{"compound": "β-Si3N4 (0001) facet functionalized with NH2 at 6.0/nm² and NH at 6.0/nm²", "system": "surface N atom (bonded to H and Si, and to Si of the adsorbate; donating an H bond to N; level with the adsorbate-free surface's top heavy atom) beside the adsorbed product of the step N-SiH2(NEt2)* + H → N-SiH2(NEtCHMe)* + H2 (earlier: SiH2(NEt2)2 binds at N-H and loses NEt2 as HNEt2), 0.67 nm⁻² coverage", "method": "r²SCAN on r²SCAN+rVV10 geometries", "remark": "the product may have lower forms", "Bader charge of N (ground state) [e]": -2.02, "Bader charge of N (with the core hole, counting its charge) [e]": -1.60}